{"compound": "1T-HfTe2", "space_group": "P-3m1, #164", "system": "isolated sheet, 3 layers", "method": "rev-vdW-DF2", "WF [eV]": 4.93}
{"compound": "Sr2ZnPBi", "space_group": "P2_1/m, #11", "method": "N12", "bulk elastic modulus [GPa]": 33}
{"compound": "FeZn2", "space_group": "I4/mmm, #139", "system": "(110) face, 3.6 Å film", "method": "DFT-LDA", "net magnetic moment μ [Bohr magnetons per atom]": 0.85}
{"compound": "Mg5ZnGa6", "space_group": "Immm, #71", "method": "DFT (PBEsol)", "Debye temperature from elastic constants [K]": 276.6}
{"compound": "TaVPd6", "space_group": "P4/mmm", "system": "Hf substituting for Ta, 1 in 4", "method": "WC", "remark": "doubtful: the average over energy may be far from the value at the Fermi level itself, and can even change the other way", "near-EF spin polarization [%]": 82.51}
{"compound": "Y3RhGa3Sn2", "space_group": "P-62m, #189", "method": "r²SCAN+SOC", "remark": "doubtful: it includes the strain energy of another functional's geometry", "formation energy per atom [eV per atom]": -0.80}
{"compound": "ordered Mg0.75Hg0.25Se", "space_group": "Pmn2_1, #31", "system": "Ag-for-Hg substitution (Ag(Hg)), 1 in 4", "method": "DD-RSH-CAM", "calculated max. energy gap near EF [eV]": 2.087, "calculated energy of the lowest unoccupied state relative to the highest occupied state [eV]": 0.879, "total magnetization of the cell [μ_B]": 1, "largest local spin magnetic moment μ_spin [μ_B]": 0.219}
{"compound": "V4W5", "space_group": "I4/mmm, #139", "system": "(110) face, 13.0 Å film", "method": "r2SCAN meta-GGA", "average nearest-neighbor distance [angstrom]": 2.616, "separation of the film's two opposite outermost atomic planes [angstrom]": 10.75, "minimum distance between any two atoms [angstrom]": 2.581}
{"compound": "ordered Mg0.5Zn0.5La", "space_group": "Fm-3m, #225", "system": "(110) face, 10.7 Å film", "method": "r²SCAN+D3(BJ)-ATM", "average DOS within approximately ±0.2 eV of the Fermi level [states/eV per atom]": 0.970}
{"compound": "Ru12AlGa2", "space_group": "I4/m", "method": "SCAN", "average DOS within approximately ±0.4 eV of the Fermi level [states/eV per atom]": 1.124}
{"compound": "Rh4CoGa5", "space_group": "P4/mmm", "system": "(110) surface, 6.3 Å film", "method": "HSE06 hybrid DFT", "remark": "doubtful: it includes the strain energy of another functional's geometry", "specific surface energy [J/m²]": 1.43}
{"compound": "Ru4CuAl5", "system": "(110) film, about 9 Å thick ({310} on the underlying cubic axes), with Ni for the outermost Ru", "method": "HSE06 hybrid DFT", "calculated energy band gap [eV]": 0.00}
{"compound": "PtAg2Cu3", "space_group": "Pmmm, #47", "method": "SevenNet-0 (machine-learned potential)", "bulk elastic modulus [GPa]": 114}
{"compound": "AgHS", "space_group": "C2/m, #12", "system": "neutral O in an interstitial position (O(i)), 24-atom cell", "method": "r2SCAN meta-GGA", "maximum atomic displacement in the host lattice [angstrom]": 0.703}
{"compound": "GaAl2N3", "system": "film with its surfaces parallel to the (010) planes, about 14 Å thick ({110} on the underlying cubic axes), with In for the outermost Al", "method": "DFT (PBEsol)", "electron affinity (EA) [eV]": 3.87}
{"compound": "Hf2RuRh", "space_group": "P4/mmm, #123", "method": "vdW-DF3-opt2", "lowest optical phonon frequency at Γ (imaginary shown as negative) [cm-1]": 84.14}
{"compound": "SrRh2O6", "space_group": "P-31m, #162", "system": "neutral native Sr interstitial (Sr(i)), 27-atom cell, from the pure elements", "method": "r2SCAN meta-GGA", "formation energy E_f [eV]": -4.65}
{"compound": "In6P2As3Sb", "space_group": "P3m1", "system": "Sn substituting for P (site 1 of 2), 1 in 6", "method": "HSE06 hybrid DFT", "remark": "doubtful: it includes the strain energy of another functional's geometry", "substitution energy E_sub [eV]": 0.66}
{"compound": "Au5Zn2", "space_group": "C2/c, #15", "method": "DFT (PBEsol)", "average DOS within approximately ±0.4 eV of the Fermi level [states/eV per atom]": 0.257}
{"compound": "Ag3In", "space_group": "C2/m, #12", "system": "neutral N in an interstitial position (N(i)), 32-atom cell", "method": "DFT (PBEsol)", "average DOS within approximately ±0.4 eV of the Fermi level [states/eV per atom]": 0.276}
{"compound": "Cd2Sn2AsSb3", "space_group": "C2, #5", "system": "Bi-for-Cd substitution (Bi(Cd)), 1 in 8", "method": "PET-OMat-S (machine-learned potential)", "substitution energy E_sub [eV]": 0.89}
{"compound": "MnRu5Ga4", "space_group": "P4/mmm, #123", "system": "(101) face, 11.7 Å film", "method": "DFT (PBEsol)", "WF [eV]": 4.19}
{"compound": "Ta2Mo", "space_group": "P-3m1, #164", "system": "(10-10) face, 11.9 Å film", "method": "HSE06 hybrid DFT", "average DOS within approximately ±0.2 eV of the Fermi level [states/eV per atom]": 0.723}
{"compound": "3R-InSe", "system": "Y-for-In substitution (Y(In)) (site 1 of 2), 1 in 14", "method": "HSE06+D3(BJ)", "remark": "doubtful: it includes the strain energy of another functional's geometry", "substitution energy E_sub [eV]": -1.86}
{"compound": "GdNdO2", "space_group": "R-3m, #166", "method": "DFT (PBEsol)", "net magnetic moment μ [Bohr magnetons per atom]": 2.63}
{"compound": "orthorhombic LaS2", "system": "Sb-for-S substitution (Sb(S)) (site 2 of 3), 1 in 32", "method": "HSE06 hybrid DFT", "calculated max. energy gap near EF [eV]": 0.294, "calculated energy of the lowest unoccupied state relative to the highest occupied state [eV]": 0.000}
{"compound": "HfCrAl4", "space_group": "Pmma", "system": "(001) surface, 19.7 Å film", "method": "DFT (PBEsol)", "WF [eV]": 4.27}
{"compound": "InGa2AsSb2", "space_group": "Imm2", "system": "(010) surface, 12.9 Å film", "method": "r2SCAN meta-GGA", "valence band maximum below the vacuum level [eV]": 4.87}
{"compound": "Be2Zn2Te3S", "space_group": "Cm, #8", "method": "PET-OMat-S (machine-learned potential)", "shear modulus (VRH average) [GPa]": 27.53, "polycrystalline Young's modulus (Hill) [GPa]": 70.31, "maximum phonon frequency at Γ (simulation cell) [cm-1]": 473.6, "ΔH_mix relative to BeZnTe2 (R3m) and BeZnS2 (R3m) [meV/atom]": 82.24, "polycrystalline Poisson's ratio ν (Hill average)": 0.277, "vL (polycrystal) [km s⁻¹]": 4.261}
{"compound": "Ca2NbNi3As4", "space_group": "P-4m2", "method": "HISS", "average DOS within approximately ±0.4 eV of the Fermi level [states/eV per atom]": 0.335}
{"compound": "Sr2Mn2SnO8", "space_group": "C2/m, #12", "system": "(110) face, 10.4 Å film", "method": "HSE06 hybrid DFT", "largest local spin magnetic moment μ_spin [μ_B]": 2.738}
{"compound": "Y3RuAl3Sn2", "space_group": "P31m", "system": "neutral Sn vacancy, 27-atom cell", "method": "DFT (PBEsol)", "average DOS within approximately ±0.4 eV of the Fermi level [states/eV per atom]": 0.445}